PBEsol on r2SCAN+rVV10 geometries predicts that a free-standing (111) film of 5 cation layers cut from cubic P-43m HfO2 (at -6% biaxial strain, bare, held to its symmetry) (remark: not checked against measurements; keeps its phase only while its symmetry is held) has an electron potential energy in vacuum outside the positive polar surface minus that outside the negative one of -0.31 eV. r2SCAN+rVV10 gives a free-standing (111) film of 5 cation layers cut from polar orthorhombic (Pca21) ZrO2 (polar axis c, with 4 HF taken up on each face per 46 Å² cell) (remark: not checked against measurements; some molecules are loosely bound and turn easily; sensitive to the arrangement of H) an electron potential energy in vacuum outside the positive polar surface minus that outside the negative one of -2.27 eV and an ionization potential change ΔI compared with the bare slab (bulk valence band top to vacuum level, both faces averaged) of 0.27 eV.